Formula; Space group; Method; Result
K4 Mn1 S4; P42/nmc, tetragonal; r2SCAN+rVV10; "Js 0.14 T; spin polarization at the Fermi level 100 %"
Cr1 F6 In2 Li1; Fm-3m, cubic; r2SCAN+U; Js 0.25 T
Pd6Pt2Au3; P-1; r2SCAN meta-GGA; "Js 0.15 T; spin polarization at the Fermi level -47 %"
half-Heusler MnNiAs; -; r2SCAN meta-GGA; "Js 1.06 T; spin polarization at the Fermi level 81 %"
Ag1 Ni1 Sr3; C2/m, monoclinic; r2SCAN meta-GGA; "Js 0.020 T; spin polarization at the Fermi level 9 %"
Cs2NaMn(CN)6; P21/c; r2SCAN meta-GGA; Js 0.073 T
Cu1 O9 Rh2 Sr4; C2, monoclinic; r2SCAN meta-GGA; "Js 0.090 T; spin polarization at the Fermi level -100 %"
Ni2 Rh1 Sr1; R-3m, rhombohedral; r2SCAN meta-GGA; "Js 0.11 T; spin polarization at the Fermi level -74 %"
Br6 Na1 Sc1 V1; P-31c, trigonal; r2SCAN+U+rVV10; Js 0.14 T
Ca2NpIr3; R-3m; r2SCAN meta-GGA; "Js 0.28 T; spin polarization at the Fermi level 13 %"
Na4LiPa3Se8; R-3m; r2SCAN+rVV10; "Js 0.11 T; spin polarization at the Fermi level 100 %"
CaEuCu2Sb2; P-3m1; r2SCAN meta-GGA; "Js 0.57 T; spin polarization at the Fermi level 89 %"
Ba1 Co1 O5 Pu1; C2/c, monoclinic; r2SCAN+U; Js 0.45 T
Cl3 Eu1 Fr1; P4/mbm, tetragonal; r2SCAN+rVV10; Js 0.47 T
Al1 Nb1 Ni2; P63/mmc, hexagonal; r2SCAN meta-GGA; "Js 0.032 T; spin polarization at the Fermi level 45 %"
Bi2 Ce1 K3 S6; C2/m, monoclinic; r2SCAN+rVV10; Js 0.036 T
Fe1 Ru1 Sc1; Imma, orthorhombic; r2SCAN meta-GGA; "Js 0.63 T; spin polarization at the Fermi level -5 %"
Ag2 Ba5 Ga1; I4/mcm, tetragonal; r2SCAN meta-GGA; "Js 0.014 T; spin polarization at the Fermi level 9 %"
Ge2 La5 Rh1; Pbam, orthorhombic; r2SCAN meta-GGA; "Js 0.039 T; spin polarization at the Fermi level -7 %"
Li6FeO4; P42/nmc; r2SCAN+U; Js 0.47 T
Ba1 Ni1 P2 V1; I-4m2, tetragonal; r2SCAN meta-GGA; "Js 0.12 T; spin polarization at the Fermi level 52 %"
F8 K1 Np1 Tl2; I-4m2, tetragonal; r2SCAN meta-GGA; Js 0.11 T
F8 Mg1 Ni3; R-3m, rhombohedral; r2SCAN+U+rVV10; Js 0.52 T
Li4 O18; P21/c, monoclinic; r2SCAN meta-GGA; Js 0.52 T
Fr3 O8 Os2; R-3m, rhombohedral; r2SCAN meta-GGA; "Js 0.12 T; spin polarization at the Fermi level 100 %"
Cl6 Pb1 Ru1 Tl1; P-31c, trigonal; r2SCAN+rVV10; Js 0.044 T
Eu2 La1 O6 Ta1; C2/m, monoclinic; r2SCAN meta-GGA; Js 1.09 T
Cr1 F6 Sr1; R-3, rhombohedral; r2SCAN+U; Js 0.20 T
Ba2SrAlGe2; Ibam; r2SCAN meta-GGA; "Js 0.057 T; spin polarization at the Fermi level 86 %"
Fe1 Mo2 Nb1 Se8; Pmm2, orthorhombic; r2SCAN+rVV10; "Js 0.047 T; spin polarization at the Fermi level 83 %"
Br8 Np1 Pb2 Tl1; P2/m, monoclinic; r2SCAN+rVV10; Js 0.11 T
Zr4AuC2S; P-6m2; r2SCAN meta-GGA; "Js 0.074 T; spin polarization at the Fermi level -17 %"